First-principles data

Rb2ZnF6 [No. 225] by r2SCAN (remark: doubtful: a missing or small moment may come from starting with too little spin, or none) -> DOS within ~0.2 eV of EF 1.049 states/eV per atom
MnZn2CoSe4 [No. 111], -0.75% uniaxial deformation along [001] by PBEsol+SOC -> DOS within ~0.2 eV of EF 0.687 states/eV per atom, maximum atom-resolved spin moment 3.992 μB, largest absolute orbital contribution to an atom's magnetic moment 0.227 μB
CuIn5 [No. 123] by PBEsol -> DOS within ~0.2 eV of EF 0.429 states/eV per atom
Cu2Sb (dicopper antimonide) [No. 225], cell parameters taken from Rh2Sb by BEEF-vdW -> DOS within ~0.2 eV of EF 0.377 states/eV per atom, ⟨vF⟩ 8.987 10⁵ m/s
LiAg2Si [Fm-3m] by HSE12s+SOC -> DOS within ~0.2 eV of EF 0.213 states/eV per atom, ⟨vF⟩ 12.42 10⁵ m/s
CaPtCu2 [No. 160] by r2SCAN+rVV10 -> DOS within ~0.2 eV of EF 0.351 states/eV per atom, ⟨vF⟩ 6.767 10⁵ m/s
NbCd2Ag [P4/mmm] by PBEsol -> DOS within ~0.2 eV of EF 0.541 states/eV per atom, ⟨vF⟩ 5.509 10⁵ m/s, Hill shear modulus 35.58 GPa, polycrystalline Young's modulus (Hill) 97.06 GPa, C11 196.2 GPa, C12 58.94 GPa
delta-AuSn, +0.5% uniaxial deformation along [0001] by GAM -> DOS within ~0.2 eV of EF 0.384 states/eV per atom, ⟨vF⟩ 10.71 10⁵ m/s, E(ε) − E(0) 0.094 meV per atom, uniaxial stress (tension positive) 0.327 GPa